Sr2CdIn3 (space group Cm) by r2SCAN+rVV10 → bulk modulus B_0 42 GPa
Al5C3N (space group P6_3mc) by r2SCAN → bulk modulus B_0 176 GPa